* ZrPtS2Se2 (P3m1, No. 156), cell parameters taken from TiPtS2Se2: GW (G0W0 from r2SCAN) calculated bandgap energy 0.65 eV